DFT results

When LaPbAlTiO6 [F-43m] (+1% [001] uniaxial strain) is calculated with HSEsol, the computed lowest direct bandgap is 4.244 eV.
We ran PBEsol on 2H-CaGe2 (+1% equibiaxial strain in (0001)) and found that its volume is 23.4 A^3/atom.
When ZrO2 [C2/m] is calculated with PBE, the computed bandgap is 4.35 eV. Measurements on ZrO2 (phase not stated) find a band gap of 5.8 eV (indirect).
When Al2B4N5P [Cm] is calculated with rev-vdW-DF2 (remark: doubtful), the reciprocal of the direction-averaged inverse hole effective mass is 0.449 m_e.
When Zr2TiMoSi8 [P2] (+1% uniaxial strain along [100]) is calculated with PBE, the electronic DOS in a window of about ±0.4 eV centered on the Fermi energy is 0.337 states/eV per atom, the strain energy is 0.967 meV atom⁻¹ and the axial stress under uniaxial loading (tensile positive) is 2.106 GPa.
We ran WC on Pb2TeS [Imma] (remark: doubtful) and found that its electronic DOS in a window of about ±0.2 eV centered on the Fermi energy is 0.224 states/eV per atom.
When iron gallium antimonide (Fe2GaSb) [Pmn2_1] is calculated with PBEsol, the computed bandgap is 0.00 eV.
When Pb2Ti2P3Cl3 [P-6m2] (at 1.5 GPa) is calculated with PBEsol, the electronic DOS in a window of about ±0.2 eV centered on the Fermi energy is 0.400 states/eV per atom.
We ran PBE+D3+SOC on MgGeN2 [R-3m] and found that its reciprocal of the direction-averaged inverse hole effective mass is 0.669 m_e.
When the Ag-In-Sn compound AgInSn [Cm] (-2% equibiaxial strain in (010)) is calculated with PBE (remark: doubtful), the mean nearest-neighbor separation is 3.066 angstrom, the smallest first-neighbour distance of silver is 3.066 angstrom and the largest Ag–ligand distance in the first coordination shell is 3.133 angstrom.
We ran PBE on the Ni-Au-Sn compound NiAu2Sn [F-43m] and found that its electronic DOS in a window of about ±0.2 eV centered on the Fermi energy is 0.571 states/eV per atom and its average Fermi velocity is 6.092 10⁵ m/s.
When SiCO4 [Cmmm] (at 3 GPa) is calculated with GW (G0W0 from PBE), the computed bandgap is 3.92 eV.
We ran MACE-MPA-0 (machine-learned potential) on WTaCAl [R3m] and found that its volume is 14.2 A^3/atom.
When iridium oxide (IrO2) [P4_2/mnm] (-3% uniaxial deformation along [110], cell otherwise fixed) is calculated with r2SCAN+SOC, the electronic DOS in a window of about ±0.2 eV centered on the Fermi energy is 0.432 states/eV per atom, the strain energy is 17.16 meV atom⁻¹ and the axial stress under uniaxial loading (tensile positive) is -17.91 GPa.
We ran r2SCAN on the Pd-In compound PdIn [Pm-3m] and found that its electronic DOS in a window of about ±0.2 eV centered on the Fermi energy is 0.315 states/eV per atom and its average Fermi velocity is 11.05 10⁵ m/s.
We ran LDA+U on SrTi2B2O7 [R32] (+1.5% [11-20] uniaxial strain) and found that its largest on-site spin moment is 0.950 μ_B.
When LaTaFe4Si4 [C2/m] is calculated with SevenNet-0 (machine-learned potential), the ΔE_f is -0.54 eV atom⁻¹.
When the Fe-Co-Ni compound Fe2Co2Ni [I4mm] is calculated with MACE-MPA-0 (machine-learned potential), the Voigt–Reuss–Hill shear modulus is 52.33 GPa, the E_VRH is 140.8 GPa, the C11 is 265.4 GPa, the C12 is 49.95 GPa, the C13 is 134.8 GPa and the C33 is 192.0 GPa.
We ran PBEsol on indium chromium oxide (In2CrO6) [P-31m] (+3% [0001] uniaxial strain) and found that its volume is 11.3 A^3/atom.
We ran PBEsol on inverse trirutile Fe2TeO6 (nonmagnetic calculation) (remark: doubtful) and found that its relative energy vs. the run started from ferromagnetic order is 150.7 meV per Fe atom.
We ran r2SCAN+rVV10 on lead zirconium titanium oxide (Pb2ZrTiO6) [P4/mmm] and found that its reciprocal of the direction-averaged inverse hole effective mass is 0.459 m_e.
When ordered Mg0.5Zn0.5O [P3m1] (-3% uniaxial deformation along [0001], cell otherwise fixed) is calculated with PBEsol (remark: without LO-TO splitting), the ω_max(Γ) is 565 cm^-1.
When CaSrTi2O6 [P4mm] (-3% biaxial strain in the (001) plane) is calculated with PBE, the lattice parameter along the a axis is 3.776 angstrom, the lattice parameter c is 9.015 angstrom, the density ρ is 4.127 g/cc, the mean nearest-neighbor separation is 1.984 angstrom, the smallest first-neighbour distance of strontium is 2.535 angstrom and the largest Sr–ligand distance in the first coordination shell is 3.436 angstrom.
We ran PBEsol on hafnium thallium aluminum arsenide (HfTlAlAs2) [P-4m2] and found that its volume is 26.0 A^3/atom.
When CrTiPSb [P3m1] (at 2 GPa) is calculated with PBEsol, the electronic DOS in a window of about ±0.2 eV centered on the Fermi energy is 0.728 states/eV per atom, the average Fermi velocity is 2.511 10⁵ m/s, the spin polarisation of the electronic states near the Fermi level is 34.20 % and the largest on-site spin moment is 2.191 μ_B.
We ran PBE on titanium platinum silicide (TiPtSi) [F-43m] and found that its frequency of the lowest Γ-point optical mode (negative values denote imaginary frequencies) is 247.7 cm^-1.
We ran PET-OMAD-S (machine-learned potential) on the Hf-Cu compound HfCu [R-3m] and found that its frequency of the lowest Γ-point optical mode (negative values denote imaginary frequencies) is 95.94 cm^-1.
We ran r2SCAN on Ga2AlSbAs2 [I-4m2] and found that its reciprocal of the direction-averaged inverse hole effective mass is 0.131 m_e.
When a two-dimensional (2D) nanosheet of indium sulfide (InS) (in the unit cell of InSe) is calculated with PBEsol, the computed lowest direct bandgap is 1.324 eV.
We ran GFN1-xTB (tight binding) on indium gallium aluminum phosphide (InGaAlP3) [Cm] (+1% [010] uniaxial strain) and found that its volume is 23.2 A^3/atom.
When Ti2SiGe [C2/m] is calculated with PBE, the volume is 15.4 A^3/atom.
When thorium platinum silicide (ThPt2Si2) [P4/nmm] ((001)-plane biaxial strain: -3%, cell clamped out of plane) is calculated with r2SCAN, the mean nearest-neighbor separation is 2.557 angstrom, the smallest first-neighbour distance of thorium is 3.149 angstrom and the largest Th–ligand distance in the first coordination shell is 3.761 angstrom.